tetragonal ordered GaSb₀.₅P₀.₅ (I4̄2d, no. 122) by r2SCAN => electron-phonon coupling λ with 0.1 electrons per atom in r2SCAN 0.76, logarithmic mean energy of the phonons that couple with 0.1 electrons per atom in r2SCAN 8.5 meV, superconducting temperature by anisotropic theory with 0.1 electrons per atom in r2SCAN 3.8 K, superconducting temperature with 0.1 electrons per atom in r2SCAN 3.8 K